At the r2SCAN+rVV10 on rev-vdW-DF2 geometries level, an ordered monolayer of the sulfonic acid C10H5F17O3S (R-SO3H → RSO3* + H*, R = 1H,1H,2H,2H-perfluorodecyl, H* on a surface anion) on adsorbate-free GaN(10-10) (coverage 3.04 molecules nm⁻², 1 per surface cell) (remark: not checked against measurements) shows a reaction energy per molecule relative to the uncoated surface and gas-phase molecules (negative = favorable) of -4.96 eV.
According to optB88-vdW on rev-vdW-DF2 geometries, an ordered monolayer of the phosphonic acid C12H11O3P (R-PO(OH)2 → RPO3H* + ½ H2, R = biphenyl-4-yl) on pristine (111) facet of Pt (coverage 4.28 molecules nm⁻², 2 per surface cell) (remark: not checked against measurements) has a reaction energy per molecule relative to the uncoated surface and gas-phase molecules (negative = favorable) of -1.83 eV.
At the optB88-vdW on rev-vdW-DF2 geometries level, an ordered monolayer of the carboxylic acid C7H5F9O2 (R-COOH → RCOO* + H*, R = 1H,1H,2H,2H-perfluorohexyl, H* on a surface anion) on TiO2 (anatase, (101) surface, no adsorbates) (coverage 3.45 molecules nm⁻², 2 per surface cell) (remark: not checked against measurements) shows a reaction energy per molecule relative to the uncoated surface and gas-phase molecules (negative = favorable) of -2.02 eV.
According to rev-vdW-DF2, an ordered monolayer of the thiol C4H10S (R-SH → RS* + H*, R = butyl, H* on a surface anion) on adsorbate-free RuO2(110) (coverage 3.4 molecules nm⁻², 2 per surface cell) (remark: not checked against measurements; r2SCAN+rVV10's magnetism here may be an artefact; without spin, though the layer may be magnetic) has a reaction energy per molecule relative to the uncoated surface and gas-phase molecules (negative = favorable) of -2.33 eV and an energy change per unit area on reaction of the gas with the uncoated surface (negative if energy is released) of -7.9 eV/nm².
At the optB88-vdW on rev-vdW-DF2 geometries level, an ordered monolayer of the thiol C10H5F17S (R-SH → RS* + ½ H2, R = 1H,1H,2H,2H-perfluorodecyl) on pristine (110) facet of Cu (coverage 2.79 molecules nm⁻², 1 per surface cell) (remark: not checked against measurements; without the metal adatoms that real thiolates bind; a thicker slab binds a little more weakly) shows a reaction energy per molecule relative to the uncoated surface and gas-phase molecules (negative = favorable) of -2.62 eV.
At the optB88-vdW on rev-vdW-DF2 geometries level, an ordered monolayer of the phosphonic acid C11H25O4P (R-PO(OH)2 → RPO3H* + ½ H2, R = 11-hydroxyundecyl) on bare Rh(111) (3.22 molecules per nm², 1 per cell) (remark: not checked against measurements) shows a reaction energy per molecule relative to the uncoated surface and gas-phase molecules (negative = favorable) of -2.87 eV.
According to rev-vdW-DF2, an ordered monolayer of the alkyne C8H6 (R-C≡CH → RCC* + ½ H2, R = phenyl) on pristine (111) facet of Au (coverage 3.92 molecules nm⁻², 2 per surface cell) (remark: not checked against measurements; without the herringbone reconstruction) has a reaction energy per molecule relative to the uncoated surface and gas-phase molecules (negative = favorable) of -0.20 eV, an energy change per unit area on reaction of the gas with the uncoated surface (negative if energy is released) of -0.8 eV/nm² and a Φ_bare of 5.49 eV.
According to BEEF-vdW on rev-vdW-DF2 geometries, an ordered monolayer of the phosphonic acid C6H7O3P (R-PO(OH)2 → RPO3H* + ½ H2, R = phenyl) on bare Ag(111) (3.97 molecules per nm², 2 per cell) (remark: not checked against measurements) has a reaction energy per molecule relative to the uncoated surface and gas-phase molecules (negative = favorable) of -0.98 eV and a Φ_bare of 4.67 eV.
At the r2SCAN+rVV10 on rev-vdW-DF2 geometries level, an ordered monolayer of the sulfonic acid C6H6O3S (R-SO3H → RSO3* + ½ H2, R = phenyl) on adsorbate-free RuAl(110) (coverage 3.19 molecules nm⁻², 2 per surface cell) (remark: not checked against measurements; r2SCAN+rVV10's magnetism here may be an artefact; a ring has leant over, and binds through its carbons) shows a reaction energy per molecule relative to the uncoated surface and gas-phase molecules (negative = favorable) of -2.38 eV.
According to BEEF-vdW on rev-vdW-DF2 geometries, an ordered monolayer of the sulfonic acid C8H18O3S (R-SO3H → RSO3* + ½ H2, R = octyl) on pristine (111) facet of Ni (coverage 3.85 molecules nm⁻², 1 per surface cell) (remark: not checked against measurements) has a reaction energy per molecule relative to the uncoated surface and gas-phase molecules (negative = favorable) of -1.04 eV and a Φ_bare of 5.28 eV.
At the rev-vdW-DF2 level, an ordered monolayer of the carboxylic acid C12H24O3 (R-COOH → RCOO* + ½ H2, R = 11-hydroxyundecyl) on bare Al(111) (4.84 molecules per nm², 1 per cell) (remark: not checked against measurements; a thicker slab binds a little more weakly) shows a reaction energy per molecule relative to the uncoated surface and gas-phase molecules (negative = favorable) of -2.68 eV and an energy change per unit area on reaction of the gas with the uncoated surface (negative if energy is released) of -13.0 eV/nm².
At the r2SCAN+rVV10 on rev-vdW-DF2 geometries level, an ordered monolayer of the carboxylic acid C7H5F9O2 (R-COOH → RCOO* + ½ H2, R = 1H,1H,2H,2H-perfluorohexyl) on pristine (0001) facet of Co (coverage 3.17 molecules nm⁻², 1 per surface cell) (remark: not checked against measurements) shows a reaction energy per molecule relative to the uncoated surface and gas-phase molecules (negative = favorable) of -1.58 eV and a Φ_bare of 5.14 eV.
At the BEEF-vdW on rev-vdW-DF2 geometries level, an ordered monolayer of the carboxylic acid C7H6O2 (R-COOH → RCOO* + H*, R = phenyl, H* on a surface anion) on bare β-Ga2O3(010) (2.91 molecules per nm², 2 per cell) (remark: not checked against measurements; the uncoated surface has a lower, rebuilt form) shows a reaction energy per molecule relative to the uncoated surface and gas-phase molecules (negative = favorable) of -2.49 eV.
At the rev-vdW-DF2 level, an ordered monolayer of the phosphonic acid C18H39O3P (R-PO(OH)2 → RPO3H* + ½ H2, R = octadecyl) on bare W(110) (4.04 molecules per nm², 2 per cell) (remark: not checked against measurements) shows a reaction energy per molecule relative to the uncoated surface and gas-phase molecules (negative = favorable) of -4.18 eV, an energy change per unit area on reaction of the gas with the uncoated surface (negative if energy is released) of -16.9 eV/nm² and a Φ_bare of 5.07 eV.
At the rev-vdW-DF2 level, an ordered monolayer of the carboxylic acid C13H26O2 (R-COOH → RCOO* + H*, R = dodecyl, H* on a surface anion) on bare rutile GeO2(110) (2.8 molecules per nm², 1 per cell) (remark: not checked against measurements; sensitive to the slab's thickness) shows a reaction energy per molecule relative to the uncoated surface and gas-phase molecules (negative = favorable) of -2.84 eV and an energy change per unit area on reaction of the gas with the uncoated surface (negative if energy is released) of -8.0 eV/nm².
According to rev-vdW-DF2, an ordered monolayer of the thiol C6HF5S (R-SH → RS* + H*, R = pentafluorophenyl, H* on a surface anion) on adsorbate-free AlN(10-10) (coverage 4.32 molecules nm⁻², 2 per surface cell) (remark: not checked against measurements) has a reaction energy per molecule relative to the uncoated surface and gas-phase molecules (negative = favorable) of -3.11 eV and an energy change per unit area on reaction of the gas with the uncoated surface (negative if energy is released) of -13.5 eV/nm².
According to BEEF-vdW on rev-vdW-DF2 geometries, an ordered monolayer of the phosphonic acid C6H7O3P (R-PO(OH)2 → RPO3H* + ½ H2, R = phenyl) on pristine (111) facet of Ir (coverage 4.49 molecules nm⁻², 2 per surface cell) (remark: not checked against measurements; a thicker slab probably binds a little more strongly) has a reaction energy per molecule relative to the uncoated surface and gas-phase molecules (negative = favorable) of -0.93 eV.
According to optB88-vdW on rev-vdW-DF2 geometries, an ordered monolayer of the aminosilane C10H12F5NSi (O-H* + R-SiMe2(NMe2) → O-SiMe2R* + HNMe2, R = pentafluorophenyl) on hydroxylated α-Al2O3(0001), with 15.3 bridging OH per nm² (2.56 molecules per nm², 2 per cell) (remark: not checked against measurements) has a reaction energy per molecule relative to the uncoated surface and gas-phase molecules (negative = favorable) of -0.50 eV.
At the optB88-vdW on rev-vdW-DF2 geometries level, an ordered monolayer of the silanetriol C11H27NO3Si (O-H* + R-Si(OH)3 → O-Si(OH)2R* + H2O, R = 11-aminoundecyl) on 4H-SiC(0001), with one OH on each top Si atom (4.88 molecules per nm², 2 per cell) (remark: not checked against measurements; on the hexagonally stacked one of this polytype's two terraces; the silanes aren't cross-linked) shows a reaction energy per molecule relative to the uncoated surface and gas-phase molecules (negative = favorable) of -1.29 eV.
According to BEEF-vdW on rev-vdW-DF2 geometries, an ordered monolayer of the alcohol C12H26O (R-OH → RO* + H*, R = dodecyl, H* on a surface anion) on adsorbate-free rutile-type SnO2(110) (coverage 3.11 molecules nm⁻², 2 per surface cell) (remark: not checked against measurements; sensitive to the slab's thickness) has a reaction energy per molecule relative to the uncoated surface and gas-phase molecules (negative = favorable) of -2.03 eV.
At the optB88-vdW on rev-vdW-DF2 geometries level, an ordered monolayer of the carboxylic acid C7HF5O2 (R-COOH → RCOO* + H*, R = pentafluorophenyl, H* on a surface anion) on adsorbate-free Cu2O(111) (coverage 2.15 molecules nm⁻², 2 per surface cell) (remark: not checked against measurements; a non-stoichiometric surface may be more stable; protons moved, so the layer isn't quite the equation's product; includes a rearrangement of the surface) shows a reaction energy per molecule relative to the uncoated surface and gas-phase molecules (negative = favorable) of -2.10 eV.
According to optB88-vdW on rev-vdW-DF2 geometries, an ordered monolayer of the carboxylic acid C5H10O2 (R-COOH → RCOO* + ½ H2, R = butyl) on pristine (0001) facet of Re (coverage 4.36 molecules nm⁻², 2 per surface cell) (remark: not checked against measurements) has a reaction energy per molecule relative to the uncoated surface and gas-phase molecules (negative = favorable) of -2.00 eV.
At the BEEF-vdW on rev-vdW-DF2 geometries level, an ordered monolayer of the carboxylic acid C13H10O2 (R-COOH → RCOO* + ½ H2, R = biphenyl-4-yl) on adsorbate-free NiAl(110) (coverage 4.33 molecules nm⁻², 2 per surface cell) (remark: not checked against measurements) shows a reaction energy per molecule relative to the uncoated surface and gas-phase molecules (negative = favorable) of -1.97 eV and a Φ_bare of 4.89 eV.
At the optB88-vdW on rev-vdW-DF2 geometries level, an ordered monolayer of the amine C4H11N (R-NH2 → RNH2*, R = butyl) on adsorbate-free TiC(100) (coverage 5.36 molecules nm⁻², 1 per surface cell) (remark: not checked against measurements) shows a reaction energy per molecule relative to the uncoated surface and gas-phase molecules (negative = favorable) of -1.22 eV.
According to r2SCAN+rVV10 on rev-vdW-DF2 geometries, an ordered monolayer of the thiol C4H10S (R-SH → RS* + H*, R = butyl, H* on a surface anion) on bare tetragonal SrTiO3(001), SrO-ended (coverage 3.3 molecules nm⁻², 1 per surface cell) (remark: not checked against measurements) has a reaction energy per molecule relative to the uncoated surface and gas-phase molecules (negative = favorable) of -1.75 eV.
According to rev-vdW-DF2, an ordered monolayer of the alcohol C4H10O (R-OH → RO* + H*, R = butyl, H* on a surface anion) on bare wurtzite ZnO(10-10) (2.98 molecules per nm², 1 per cell) (remark: not checked against measurements) has a reaction energy per molecule relative to the uncoated surface and gas-phase molecules (negative = favorable) of -1.63 eV and an energy change per unit area on reaction of the gas with the uncoated surface (negative if energy is released) of -4.9 eV/nm².
According to BEEF-vdW on rev-vdW-DF2 geometries, an ordered monolayer of the sulfonic acid C12H26O3S (R-SO3H → RSO3* + ½ H2, R = dodecyl) on pristine (110) facet of Ta (coverage 3.72 molecules nm⁻², 2 per surface cell) (remark: not checked against measurements) has a reaction energy per molecule relative to the uncoated surface and gas-phase molecules (negative = favorable) of -3.02 eV and a Φ_bare of 5.01 eV.
According to optB88-vdW on rev-vdW-DF2 geometries, an ordered monolayer of the alkyne C14H26 (Si-H* + R-C≡CH → Si-CH=CHR*, R = dodecyl) on H-passivated Si(110) surface with one H per top-layer Si (coverage 3.19 molecules nm⁻², 2 per surface cell) (remark: not checked against measurements) has a reaction energy per molecule relative to the uncoated surface and gas-phase molecules (negative = favorable) of -3.36 eV.
At the optB88-vdW on rev-vdW-DF2 geometries level, an ordered monolayer of the phosphonic acid C10H6F17O3P (R-PO(OH)2 → RPO3H* + ½ H2, R = 1H,1H,2H,2H-perfluorodecyl) on pristine (0001) facet of Ru (coverage 3.17 molecules nm⁻², 2 per surface cell) (remark: not checked against measurements) shows a reaction energy per molecule relative to the uncoated surface and gas-phase molecules (negative = favorable) of -3.16 eV.
According to BEEF-vdW on rev-vdW-DF2 geometries, an ordered monolayer of the alkene C12H7F17 (C-H* + R-CH=CH2 → C-CH2CH2R*, R = 1H,1H,2H,2H-perfluorodecyl) on diamond(111) with complete H termination of the top C atoms, one H each (coverage 3.65 molecules nm⁻², 2 per surface cell) (remark: not checked against measurements) has a reaction energy per molecule relative to the uncoated surface and gas-phase molecules (negative = favorable) of -0.71 eV.
According to rev-vdW-DF2, an ordered monolayer of the phosphonic acid C12H27O3P (R-PO(OH)2 → RPO3H* + ½ H2, R = dodecyl) on pristine (111) facet of Pd (coverage 5.09 molecules nm⁻², 1 per surface cell) (remark: not checked against measurements; r2SCAN+rVV10's magnetism here may be an artefact) has a reaction energy per molecule relative to the uncoated surface and gas-phase molecules (negative = favorable) of -1.73 eV, an energy change per unit area on reaction of the gas with the uncoated surface (negative if energy is released) of -8.8 eV/nm² and a Φ_bare of 5.61 eV.
According to rev-vdW-DF2, an ordered monolayer of the silanetriol C7H10O3Si (O-H* + R-Si(OH)3 → O-Si(OH)2R* + H2O, R = benzyl) on α-quartz SiO2(0001) with 9.7 geminal silanols per nm² (3.25 molecules per nm², 2 per cell) (remark: not checked against measurements; the silanes aren't cross-linked) has a reaction energy per molecule relative to the uncoated surface and gas-phase molecules (negative = favorable) of -0.71 eV and an energy change per unit area on reaction of the gas with the uncoated surface (negative if energy is released) of -2.3 eV/nm².